r²SCAN run on Lu₄Ir₇Ge₆ (space group Im3̄m) finished: bare intraband plasma frequency ħω_p = 2.66 eV, energy of the lowest plasmon mode = 17.89 eV, solar absorptance at zero transmittance = 54 %, light transmittance τv of a 10 nm layer = 21 %, mean interband ε″ (800–2500 nm) = 11
r²SCAN run on Ag₁₂In₃Sn (space group P4/mmm) finished: enthalpy of formation = -0.02 eV per atom